DFT results

GGA-PBE gives the (100) Ge2Si5C surface in I-4, #82 (t_film = 10.5 Å) an electron affinity of 4.39 eV.

HSE06@PBE gives a sheet of Ge2SSe in Pmc21 (3 layers) (remark: doubtful) an electron affinity of 3.25 eV.

HSE06@PBE gives a 2D sheet of beta-GaS in P63/mmc, #194 (layer number N = 1) an electron affinity of 3.45 eV.

DFT-LDA gives a 2D sheet of W4S5Se3 in Cm, #8 (layer number N = 1) (remark: doubtful) an electron affinity of 3.69 eV.

GGA-PBE predicts that the (11-20) SnSiGe2 surface in R3m, #160 (6.3 Å layer with hydrogen surface passivation) has an electron affinity of 3.53 eV.

r2SCAN+rVV10 gives a sheet of In4TeSeS2 in Cm (2 layers) (remark: doubtful) an electron affinity of 4.65 eV.

HSEsol gives the (11-20) AlBN2 surface in P3m1, #156 (t_film = 8.6 Å) an electron affinity of 2.06 eV.

PBE+D3(BJ) gives the (11-20) surface of wurtzite CuCl in P63mc (3.8 Å film) an electron affinity of 2.56 eV.

GGA-PBEsol gives the (110) HfSiO4 surface in I41/amd, #141 (t_film = 4.6 Å) an electron affinity of 3.82 eV.

GGA-PBE predicts that a 2D sheet of Bi3SbTe6 has an electron affinity of 4.50 eV.

PBE0 gives the (110) face of sinoite (Si2N2O) (t_film = 14.1 Å) an electron affinity of 2.05 eV.

revPBE+D3(BJ) gives a 2D sheet of Sb2S3 in C2/m, #12 (thickness of 2 layers) an electron affinity of 4.97 eV.